Calculated properties

Compound	Symmetry	Case	Method	Elastic strain energy [meV/atom]	⟨σ_∥⟩ (tension positive) [GPa]
MoSeTe	R3m	+2.4% biaxial strain in the (0001) plane	PBE+D3(BJ)	13.07	4.040